DFT results

Crystal; Space group; Case; Theory; IP [eV]
GaAlNP(11-20) surface; P3m1; 7.0 Å thick film; PBE; 5.25
KCu3S2; C2/m; (100) surface, 19.8 Å film; PBEsol; 3.46